| compound | symmetry | case | method | remark | result |
|---|---|---|---|---|---|
| RbTlIn<sub>2</sub>Cl<sub>4</sub> | No. 10 | - | GGA-PBEsol | - | mean electronic relative permittivity 4.301; long-wavelength refractive index (mean over directions) 2.074 |
| Ru<sub>4</sub>AlGe<sub>5</sub> | No. 38 | - | PET-OMat-S (machine-learned potential) | doubtful: the cell and its end members may not have kept one structure | energy of mixing from Ru2Al3 and Ru2Ge3 in the I4/mmm structure -9.136 meV/atom |
| Li<sub>2</sub>Sn<sub>2</sub>Se<sub>3</sub> | No. 2 | lead atom occupying a tin lattice site (PbSn), 1 out of 10 | LDA | doubtful: the cells may differ in a second way, such as a distortion that only some of them made, so their differences needn't come from the stated change | calculated gap between filled and empty levels 0.197 eV |
| MnP-type PdSi | Pnma | (110) surface, 5.8 Å film | r²SCAN | - | density of states within about 0.2 eV of the Fermi level 0.413 states/eV per atom |
| Y<sub>5</sub>RuCu<sub>4</sub> | - | (110) surface slab, ~7 Å thick, outermost Cu replaced by Au | optPBE-vdW | - | density of states within about 0.2 eV of the Fermi level 0.818 states/eV per atom |
| RuSeTe | No. 198 | (001) facet, 12.3 Å thick film | HISS | - | calculated smallest direct gap 1.969 eV |
| HfSbTe | Immm | - | HSEsol | - | calculated band gap 0.00 eV |
| KAu<sub>3</sub>Sn<sub>3</sub> | No. 59 | (010) facet, 11.5 Å thick film | LDA | - | surface energy 0.89 J/m² |